DFT results

Task: estimate the r2SCAN+rVV10 result for Co2Se2BrCl (space group Pmm2).
Answer: monolayer ionization potential 6.27 eV, vacuum-level shift from one side of a freestanding layer to the other 0.42 eV, calculated bandgap difference ΔEg (isolated layer minus bulk crystal) 0.00 eV, 2D magnetization M2D of a freestanding layer 0.4 μB per nm² and E_exf per unit area 18.1 meV Å⁻²